{"compound": "gaseous Ta(SH)4", "system": "name: tetrakis(sulfanyl)tantalum", "method": "ωB97X-D3(BJ)", "min. Ta-S distance (centre to ligand) [Å]": 2.337, "maximum Ta–S distance (central atom to ligand) [Å]": 2.352, "min ∠S-Ta-S [degrees]": 107, "θ_max(S–Ta–S) [degrees]": 112}